DFT results

Ba5Sb4 (001) (Cmce, orthorhombic) (18.0 Å slab) was studied in DFT-PBEsol, where its surface energy equals 0.42 J/m2.
BaYCuSe3 (010) (P21/m, monoclinic) (8.2 Å slab) was studied in HISS (remark: doubtful: it includes the strain energy of another functional's geometry), where its surface energy equals 0.66 J/m2.
Within hybrid DFT (HSE06), Ir3Ge (101) (I4/mcm, tetragonal) (8.8 Å slab) (remark: doubtful: it includes the strain energy of another functional's geometry) is found to have a surface energy of 2.27 J/m2.
La6GaSb2 (10-10) (P-62m, hexagonal) (7.4 Å slab) was studied in DFT (r2SCAN), where its surface energy equals 0.87 J/m2.
Within hybrid DFT (HSE06), the (010) surface of Zn5SSe2Te2 (Cm) (4.1 Å film) is found to have a surface energy of 0.23 J/m2.
Ti3MoC3N (11-20) (R3m, rhombohedral) (4.5 Å slab) was studied in DFT-PBEsol, where its surface energy equals 3.48 J/m2.
Within optB86b-vdW+SOC, the (100) surface of UCuSb2 (P4/nmm) (6.4 Å film) (remark: doubtful: it includes the strain energy of another functional's geometry) is found to have a surface energy of 1.20 J/m2.
Within PET-OMat-S (machine-learned potential), FeSb2 (010) (Pnnm, orthorhombic) (9.6 Å slab) is found to have a surface energy of 0.87 J/m2.
The (100) surface of Cu2ZnO3 (Pmmn) (3.9 Å film) was studied in r2SCAN+rVV10, where its surface energy equals 1.27 J/m2.
ThPtIn (10-10) (P-62m, hexagonal) (13.0 Å slab) was studied in r2SCAN+SOC (remark: doubtful: it includes the strain energy of another functional's geometry), where its surface energy equals 1.51 J/m2.
Within hybrid DFT (HSE06), the (110) surface of Rh5Pd (P4/mmm) (7.6 Å film) (remark: doubtful: it includes the strain energy of another functional's geometry) is found to have a surface energy of 2.54 J/m2.
Fe3AlSi2 (110) (P4/mmm, tetragonal) (7.8 Å slab) was studied in DFT-PBEsol, where its surface energy equals 2.43 J/m2.